DFT (LDA) predicts that Pb2TiZr (No. 51) (+1% uniaxial strain along [100]) has a volume of 21 Å³ per atom.